CrB-type ZrNi, axes a < c < b
functional: r²SCAN + Boltzmann transport with electron-phonon scattering
remark: this method missed its lab check on Hall coefficients for a constant mean free path; the lattice has imaginary phonons at 295 K in one or more functionals
ordinary weak-field Hall coefficient at 295 K (negative if electron-like) (field along a): -3.28 ×10⁻¹⁰ m³/C
ordinary weak-field Hall coefficient at 295 K (negative if electron-like) (field along b): -1.93 ×10⁻¹⁰ m³/C
ordinary weak-field Hall coefficient at 295 K (negative if electron-like) (field along c): -2.85 ×10⁻¹⁰ m³/C
ordinary weak-field Hall coefficient at 295 K (negative if electron-like) (averaged over directions): -2.69 ×10⁻¹⁰ m³/C
phonon-limited Hall mobility at 295 K (from the means over directions): 11 cm²/(V s)

elemental ruthenium (Ru) [P6₃/mmc, #194], in biaxial tension in (10-10), equal strains in the plane, free along its normal
functional: DFT-r2SCAN
remark: past the first instability in r2SCAN
lowest phonon frequency (over a small supercell's wavevectors without the translations, negative if imaginary, at 6% biaxial strain): -1.38 THz
lowest phonon frequency (over a small supercell's wavevectors without the translations, negative if imaginary, at 8% biaxial strain): -3.09 THz
lowest phonon frequency (over a small supercell's wavevectors without the translations, negative if imaginary, at 12% biaxial strain): -4.60 THz